The step along [011] on the Al-ended (100) surface of NiAl (space group Pm-3m) (unreconstructed, one layer high, from the vicinal (2 -1 1) surface with terraces 4.0 Å wide, lowest-energy edge termination in PBEsol at midway chemical potentials, whose least coordinated atom is Al with 6 neighbours, stoichiometric) was studied in PBEsol (remark: the same calculation in r2SCAN+rVV10 missed its lab check), where its E_step per period along the step equals 490 meV and its E_step per unit length equals 121.1 meV/Å.